DFT results

compound & case & theory & remark & result \\
\hline
alpha-cristobalite SiO₂ (101) surface carrying 4.9 × 10¹⁴ single silanols/cm² & band of the O-H stretch of OH bonded to Si (one mode per cell) at the reacting site before the step O-SiMe3* + Al2Me6 → O-Al2Me5* + SiMe4 (earlier: SiMe3(NMe2) binds at O-H and loses NMe2 as HNMe2), cell area 1.6 nm² & PBEsol & not checked against measurements & IR intensity per cell from the dynamic dipole normal to the surface 1.7 km/mol \\
wurtzite BeO & Liᵢ diffusion, path: the lowest for long-range travel within one plane, charge +1 & PBEsol & not checked against measurements & Em 1.34 eV; ΔVm (> 0 if the migration barrier rises under compression) 3.8 Å3; slope of migration energy vs. tensile biaxial strain in the (001) plane 47 meV/%; change in migration barrier per unit tensile strain, uniaxial stress along [100] 17 meV/% \\